tetragonal BaK$_{2}$SiS$_{4}$ (I$\bar{4}$2m); HSEsol; net magnetic moment: 0.00 μB per atom
cubic SnPtTa (F$\bar{4}$3m); PBE; calculated band gap: 0.00 eV